First-principles data

KCaNdCl$_{6}$ (potassium calcium neodymium chloride) [P$\bar{3}$1c] by r²SCAN+rVV10 -> electron effective mass m* 4.00 m_0
RbTlGa2F8 [I-4] by DFT (r2SCAN) -> electron effective mass m* 1.10 m_0
K$_{3}$Nb$_{3}$Si$_{2}$O$_{13}$ [P$\bar{6}$2c] by DFT (r2SCAN) -> electron effective mass m* 1.20 m_0
BiNiO3 [R3] by r²SCAN+U -> electron effective mass m* 2.00 m_0
Cr7(PO4)6 [P-1] by r²SCAN+U -> electron effective mass m* 6.60 m_0
TlPO$_{3}$ (thallium(I) metaphosphate) [P2$_{1}$/c] by DFT (r2SCAN) -> electron effective mass m* 0.58 m_0
Na2MgI2Br2 [Cmmm] by r²SCAN+rVV10 -> electron effective mass m* 0.51 m_0
RbPdVS4 [I4/mcm] by r²SCAN+rVV10 -> electron effective mass m* 1.10 m_0